Computed values

Task: estimate the DFT-PBEsol result for Zn₄SSe₂Te (Pmm2) (pressure: 4 GPa).
Answer: maximum distance from Se to its first-shell neighbors 2.416 Å and ΔV/V -5.399 %

Task: estimate the DFT-HSE06 result for Cd₆S₂Se₃Te (Cm) ((001)-plane biaxial strain: +1.6%).
Answer: maximum distance from Se to its first-shell neighbors 2.708 Å and relative change in the (001) interplanar spacing -1.907 %

Task: estimate the DFT-HSE06 result for Rb₂Ag₂ZrSe₄ (C222).
Answer: maximum distance from Se to its first-shell neighbors 2.699 Å

Q: What does r2SCAN+rVV10 give for RuSe₄ (C2/m) ((001)-plane biaxial strain: -1.5%)?
A: The maximum distance from Se to its first-shell neighbors is 2.531 Å and the relative change in the (001) interplanar spacing is 1.065 %.

Task: estimate the DFT-r2SCAN result for Mg₂Pb₅S₅Se₂ (Cm) (-2% [010] uniaxial strain).
Answer: maximum distance from Se to its first-shell neighbors 3.247 Å and average transverse strain 0.596 %

Task: estimate the DFT-r2SCAN result for TiSe (Pnma) (+0.8% [001] uniaxial strain).
Answer: maximum distance from Se to its first-shell neighbors 2.808 Å and average transverse strain -0.223 %

Q: What does DFT-HSE06 give for PbGe3SSe3 (Cm) (-2.25% uniaxial strain along [010])?
A: The maximum distance from Se to its first-shell neighbors is 3.430 Å and the average transverse strain is 1.055 %.

Task: estimate the HSE06+D3 result for C₄H₉PO₄Se (Pc) (pressure: 2 GPa).
Answer: maximum distance from Se to its first-shell neighbors 1.933 Å and ΔV/V -11.48 %